With HSE, we obtain for carbon on the nitrogen site paired with titanium on the aluminum site in w-AlN (lowest-energy structure taken separately for each charge) (remark: not checked against measurements) an algebraically smallest eigenvalue of Pij, the elastic dipole tensor, in the -1 charge state with EF at the valence-band edge (positive if the crystal expands) of 2.8 eV, an intermediate principal value of the elastic dipole tensor (positive = expansive) for charge state -1, Fermi level at the VBM of 15.8 eV and a P1 in the -1 charge state for EF = Ev (elastic dipole principal values ordered P1 ≥ P2 ≥ P3, positive for dilatation of the crystal) of 18.1 eV.

Calculations on tantalum on the hafnium site in ferroelectric orthorhombic HfO2 (lowest-energy structure taken separately for each charge) with HSE (remark: the supercell may bias an open shell's anisotropy; not checked against measurements) yield a minimum principal component of the elastic dipole tensor for q = 0 (positive = expansive) of -3.8 eV, a middle principal value of the elastic dipole tensor Pij at q = 0 (positive = expands the crystal) of -2.2 eV and a largest eigenvalue of the defect force-dipole tensor at charge 0 (positive when the defect expands the lattice) of -1.8 eV.

Calculations on the nickel interstitial in hexagonal GaN (lowest-energy structure on the migration pathway) with HSE (remark: a rival form or path lies close; the supercell may bias an open shell's anisotropy; not checked against measurements) yield an algebraically smallest eigenvalue of Pij, the elastic dipole tensor, in the +2 charge state with EF at the valence-band edge (positive if the crystal expands) of 6.1 eV, an intermediate principal value of the elastic dipole tensor (positive = expansive) for charge state +2, Fermi level at the VBM of 15.5 eV and a P1 in the +2 charge state for EF = Ev (elastic dipole principal values ordered P1 ≥ P2 ≥ P3, positive for dilatation of the crystal) of 15.5 eV.

With HSE, we obtain for interstitial oxygen in HfZrO4 (Pc) (atomically ordered alloy, global-minimum geometry for each charge state q) (remark: not checked against measurements) an algebraically smallest eigenvalue of Pij, the elastic dipole tensor, in the -2 charge state with EF at the valence-band edge (positive if the crystal expands) of 1.7 eV, an intermediate principal value of the elastic dipole tensor (positive = expansive) for charge state -2, Fermi level at the VBM of 8.0 eV and a P1 in the -2 charge state for EF = Ev (elastic dipole principal values ordered P1 ≥ P2 ≥ P3, positive for dilatation of the crystal) of 19.2 eV.

Calculations on the gallium interstitial in theta-Al2O3 (lowest-energy structure on the migration pathway) with r²SCAN (remark: a rival form or path lies close; not checked against measurements) yield an algebraically smallest eigenvalue of Pij, the elastic dipole tensor, in the +1 charge state with EF at the valence-band edge (positive if the crystal expands) of 14.7 eV, an intermediate principal value of the elastic dipole tensor (positive = expansive) for charge state +1, Fermi level at the VBM of 25.2 eV and a P1 in the +1 charge state for EF = Ev (elastic dipole principal values ordered P1 ≥ P2 ≥ P3, positive for dilatation of the crystal) of 40.9 eV.

Calculations on the cobalt interstitial in InGaZnO4 (P2/m) (cation-ordered structure, lowest-energy configuration along the migration path) with GGA-PBEsol (remark: a rival form or path lies close; the supercell may bias an open shell's anisotropy; not checked against measurements) yield an algebraically smallest eigenvalue of Pij, the elastic dipole tensor, in the +2 charge state with EF at the valence-band edge (positive if the crystal expands) of 8.7 eV, an intermediate principal value of the elastic dipole tensor (positive = expansive) for charge state +2, Fermi level at the VBM of 13.8 eV and a P1 in the +2 charge state for EF = Ev (elastic dipole principal values ordered P1 ≥ P2 ≥ P3, positive for dilatation of the crystal) of 31.5 eV.

With DD-r2SCAN, we obtain for chlorine on the oxygen site paired with fluorine on the oxygen site in monoclinic ZrO2 (lowest-energy structure taken separately for each charge) (remark: the supercell may bias an open shell's anisotropy; not checked against measurements) an algebraically smallest eigenvalue of Pij, the elastic dipole tensor, in the +1 charge state with EF at the valence-band edge (positive if the crystal expands) of 1.6 eV, an intermediate principal value of the elastic dipole tensor (positive = expansive) for charge state +1, Fermi level at the VBM of 6.6 eV and a P1 in the +1 charge state for EF = Ev (elastic dipole principal values ordered P1 ≥ P2 ≥ P3, positive for dilatation of the crystal) of 17.8 eV.

With DD-r2SCAN, we obtain for platinum on the gallium site in β-Ga2O3 (lowest-energy structure taken separately for each charge) (remark: not checked against measurements) an algebraically smallest eigenvalue of Pij, the elastic dipole tensor, in the +1 charge state with EF at the valence-band edge (positive if the crystal expands) of 2.0 eV, an intermediate principal value of the elastic dipole tensor (positive = expansive) for charge state +1, Fermi level at the VBM of 4.2 eV and a P1 in the +1 charge state for EF = Ev (elastic dipole principal values ordered P1 ≥ P2 ≥ P3, positive for dilatation of the crystal) of 4.5 eV.

Calculations on interstitial H next to interstitial H in alpha-quartz GeO2 (P3121) (in its lowest form at each charge) with DD-r2SCAN (remark: not checked against measurements) yield a minimum principal component of the elastic dipole tensor for q = 0 (positive = expansive) of 3.3 eV, a middle principal value of the elastic dipole tensor Pij at q = 0 (positive = expands the crystal) of 3.6 eV and a largest eigenvalue of the defect force-dipole tensor at charge 0 (positive when the defect expands the lattice) of 5.0 eV.

Calculations on Hg on Si's site in 4H-SiC (P63mc) (in its lowest form at each charge) with HSE (remark: not checked against measurements) yield an algebraically smallest eigenvalue of Pij, the elastic dipole tensor, in the -2 charge state with EF at the valence-band edge (positive if the crystal expands) of 14.7 eV, an intermediate principal value of the elastic dipole tensor (positive = expansive) for charge state -2, Fermi level at the VBM of 14.7 eV and a P1 in the -2 charge state for EF = Ev (elastic dipole principal values ordered P1 ≥ P2 ≥ P3, positive for dilatation of the crystal) of 23.4 eV.

Calculations on C on O's site in hexagonal La2O3 (P-3m1) (in its lowest form at each charge) with r²SCAN (remark: the supercell may bias an open shell's anisotropy; not checked against measurements) yield a minimum principal component of the elastic dipole tensor for q = 0 (positive = expansive) of 4.5 eV, a middle principal value of the elastic dipole tensor Pij at q = 0 (positive = expands the crystal) of 4.8 eV and a largest eigenvalue of the defect force-dipole tensor at charge 0 (positive when the defect expands the lattice) of 7.7 eV.

With r²SCAN, we obtain for the fluorine interstitial paired with the oxygen interstitial in c-Si (lowest-energy structure taken separately for each charge) an algebraically smallest eigenvalue of Pij, the elastic dipole tensor, in the -1 charge state with EF at the valence-band edge (positive if the crystal expands) of 2.6 eV, an intermediate principal value of the elastic dipole tensor (positive = expansive) for charge state -1, Fermi level at the VBM of 5.0 eV and a P1 in the -1 charge state for EF = Ev (elastic dipole principal values ordered P1 ≥ P2 ≥ P3, positive for dilatation of the crystal) of 18.5 eV.